Within DFT-HSE06, Rh at an interstitial site in beta-silicon nitride (charge -2, spin 1/2, about C3h symmetry, nucleus: Rh with 3 Si at 2.45 to 2.47 Å and 3 N at 2.55 to 2.58 Å, part of the defect and with the most spin) (remark: transition-metal guests' couplings missed their lab check; this charge is never the stable one; the orbital term is left out, and may be large) is found to have an anisotropic ¹⁰³Rh hyperfine constant b (A∥ = a + 2b) of 0.96 MHz.